## Ti<sub>11</sub>MoRe<sub>2</sub>Os<sub>2</sub>B<sub>16</sub> [Pmm2, No. 25]
r²SCAN results
E<sub>f</sub>: -0.96 eV atom⁻¹

## Fm-3m Ar(100)/Fm-3m CrN(100) stack
r2SCAN+rVV10 results
interface separation energy: 0.186 J m⁻²
shortest interfacial contact distance: 3.17 Å
dipole-induced potential shift at the interface: -0.446 eV

## Ga<sub>0.0625</sub>In<sub>0.9375</sub>As/Ga<sub>0.75</sub>In<sub>0.25</sub>Sb, pseudomorphic on InAs(001)
HSE06 with spin–orbit coupling results
conduction-band offset (Ga0.75In0.25Sb minus Ga0.0625In0.9375As): 0.807 eV
valence-band offset (Ga0.0625In0.9375As minus Ga0.75In0.25Sb): -0.672 eV
calculated bandgap of Ga0.0625In0.9375As: 0.277 eV
calculated bandgap of Ga0.75In0.25Sb: 0.411 eV

## Fddd TiSi<sub>2</sub>(111)/Pnma Ni<sub>2</sub>Si(101) stack
r2SCAN+rVV10 results
interface separation energy: 3.25 J m⁻²
shortest interfacial contact distance: 2.17 Å
work function of TiSi<sub>2</sub> minus that of Ni<sub>2</sub>Si: -0.466 eV

## K0.5Na0.5SbO3/PbTiO3 on GdScO3(001)
a dielectric-dependent hybrid with spin–orbit coupling results
valence-band offset (K<sub>0.5</sub>Na<sub>0.5</sub>SbO<sub>3</sub> minus PbTiO<sub>3</sub>): -1.65 eV
calculated bandgap of K<sub>0.5</sub>Na<sub>0.5</sub>SbO<sub>3</sub>: 2.19 eV
calculated bandgap of PbTiO<sub>3</sub>: 2.42 eV

## CsK<sub>2</sub>YNb<sub>2</sub>O<sub>8</sub>(01-11) slab [P3m1, No. 156]
r²SCAN results
remark: may be polar
surface formation energy: 0.53 J m⁻²

## La on amorphous SiO2
r²SCAN results
remark: a learned potential made the glass
effective gate work function φ<sub>m</sub>,eff: 3.22 eV
vacuum work function of the separated metal slab: 2.75 eV

## Pnma SrNbO<sub>3</sub>(010)/Pnma SrZrO<sub>3</sub>(010) stack
r2SCAN+rVV10 results
shortest interfacial contact distance: 2.03 Å
dipole-induced potential shift at the interface: 1.45 eV

## Fm-3m Xe(110)/F-43m HfPdSn(110) stack
r2SCAN+rVV10 results
interface separation energy: 0.267 J m⁻²
shortest interfacial contact distance: 3.22 Å
dipole-induced potential shift at the interface: -1.37 eV

## NaSbO<sub>3</sub>/NaNbO<sub>3</sub>, pseudomorphic on NdGaO<sub>3</sub>(001)
a dielectric-dependent hybrid with spin–orbit coupling results
valence-band offset (NaSbO<sub>3</sub> minus NaNbO<sub>3</sub>): -0.665 eV
calculated bandgap of NaSbO<sub>3</sub>: 3.60 eV
calculated bandgap of NaNbO<sub>3</sub>: 3.54 eV

## Re(0001) on a MgWO<sub>4</sub>(010) substrate
r2SCAN+rVV10 results
remark: this method failed a lab check: a work of adhesion's change between two substrates
work of interfacial separation per unit area: 1.07 J m⁻²
work of adhesion W<sub>ad</sub> (at most 2γ_metal): 1.07 J m⁻²
θ<sub>c</sub>: 132 deg

## P-3m1 La2O2Se(0001) on R-3m RbLaO2(10-11)
r2SCAN+rVV10 with HSE06 band edges results
valence-band offset (La<sub>2</sub>O<sub>2</sub>Se minus RbLaO<sub>2</sub>): 1.39 eV
conduction-band offset (La<sub>2</sub>O<sub>2</sub>Se minus RbLaO<sub>2</sub>): -0.0932 eV